First-principles data

AgCu₉ in P4/mmm, No. 123, (101) surface, 10.2-Å-thick slab
functional: GGA-PBEsol
work function Φ: 4.56 eV

LaCr₂P₂ in I4/mmm, No. 139, (101) surface, 10.7-Å-thick slab
functional: HSE03
remark: doubtful
work function Φ: 4.23 eV

VMo₃ in Immm, No. 71, (010) surface, 8.7-Å-thick slab
functional: r²SCAN
work function Φ: 4.62 eV

NiAl₅ in P4/mmm, No. 123, (110) surface, 5.9-Å-thick slab
functional: GGA-PBEsol
work function Φ: 4.50 eV

Ti4C2O in C2/m, (001) surface, 9.2 Å film
functional: optB88-vdW
work function Φ: 4.19 eV

MnPd₃Al₄ in P4/mmm, No. 123, (110) surface, 4.2-Å-thick slab
functional: r²SCAN
work function Φ: 4.69 eV

δ-platinum dibismuthide, (100) surface, 11.2-Å-thick slab
functional: HSE06
work function Φ: 4.37 eV

ZrCo6Si6 in P6/mmm, (10-11) surface, 11.0 Å film
functional: GGA-PBEsol
work function Φ: 5.01 eV